Calculated properties

1. Mg2Zr5Ta2N10 (R-3m, no. 166), (0001)-oriented surface: r²SCAN work function φ 5.06 eV
2. MgGaAlSnN4 (I-4): HSE06 calculated band gap Eg 2.92 eV